DFT results

Hf15TaGe16 (Cm), dilute Ta solute by r2SCAN → dopant solution energy -0.01 eV, dopant solution energy at the solubility limit 1.03 eV, solute misfit volume ΔV -3.9 Å^3, Eb (solute–vacancy) 0.26 eV
LaAg35 (P-6m2), dilute La solute by LDA → dopant solution energy 0.02 eV, dopant solution energy at the solubility limit 1.20 eV, solute misfit volume ΔV 16.6 Å^3
Sc16Ge11Te (P-4), dilute Te solute by r2SCAN → dopant solution energy -1.20 eV, dopant solution energy at the solubility limit 0.88 eV, solute misfit volume ΔV 7.3 Å^3
WRu15Si16 (Fm-3m), dilute W solute by r2SCAN → dopant solution energy 0.82 eV, dopant solution energy at the solubility limit 0.82 eV, solute misfit volume ΔV 2.4 Å^3